HSE06 hybrid DFT run on Sn0.619Ge0.381O2 (P42/mnm, No. 136), disordered solid solution finished: calculated E_g = 2.94 eV
r²SCAN with HSE06 band edges run on AsCd2Na3O6 (C2/m, No. 12), As vacancy finished: unpaired electron count at charge +1 = 2, unpaired electron count at charge 0 = 1, unpaired electron count at charge -1 = 0.00, unpaired electron count at charge -2 = 1, unpaired electron count at charge -3 = 2, unpaired electron count at charge -4 = 1
HSE06 hybrid DFT run on (10-12)-oriented AgPSr surface (P63/mmc, No. 194), outermost layer AgP, subsurface 2 Sr, from the bulk band edges finished: ionisation energy = 3.11 eV
r2SCAN meta-GGA run on NbAs0.733P0.267 (I41md), random alloy finished: ΔE_mix = 7.0 meV per atom, regular-solution interaction parameter = 0.071 eV per shared site, calculated density = 7.56 g/cm^3, volume expansion relative to Vegard's rule = 0.0 %